Computed values

Compound	Theory	Remark	Result	lab value
a-SiO2/mostly crystalline HfO2 interface with a 50/50 B/Sc mixed-oxide layer	DFT-r2SCAN	a learned potential made the glass	change in threshold voltage -0.208 V; added thickness 2.152 Å; E_form per cation w.r.t. crystalline oxide 0.200 eV	-
F-43m CdS (100)/F-43m InP (100) heterojunction, lattice match 2	r²SCAN+rVV10	this method missed its lab check	conduction band offset of the film with respect to the substrate -0.04 eV	the interface of CdS with InP: conduction band offset 0.56 eV (in size, p-InP on N-CdS, C-V intercept)